DFT results

near-interface arsenic vacancy in the Al2O3/In-terminated InAs(001) stack, 8.2 Å into the InAs from interface 2, the lower cation-terminated (001) face of InAs against Al2O3, at a site bonded to 4 In / HISS (remark: one site in one model; a metastable level in HSE06; the same calculation in HSE06 missed its lab check) / E(+3/+2) − EV, with EV of InAs 0.42 eV